Simulation summary

| Formula | Symmetry | Functional | ΔE_f [eV atom⁻¹] |
|---|---|---|---|
| CdZnZrY | No. 139 | vdW-DF-cx | -0.24 |
| ordered SnS0.5Se1.5 | No. 6 | r2SCAN+D3(BJ) | -0.48 |
| InNaS2 | No. 166 | vdW-DF2 | -1.07 |
| Sc6Se5S | P-62m | r2SCAN-L | -1.75 |
| SnLi2RbCsSe4 | No. 3 | PET-OMAD-S+D3(BJ) (machine-learned potential) | -1.04 |
| SnAlY | No. 187 | vdW-DF3-opt1 | -0.49 |
| PbBeS2 | No. 26 | vdW-DF3-opt1 | -0.78 |
| BSi2As | I-42d | r2SCAN+SOC | -0.10 |
| PdPtGe4 | No. 123 | AM05 | -0.31 |
| BiAgCuKCl6 | No. 146 | DFT-r2SCAN | -1.16 |
| CaCdHgF6 | Imm2 | DFT-PBEsol | -2.51 |
| RuNb2TiN4 | No. 25 | DFT-PBEsol | -0.95 |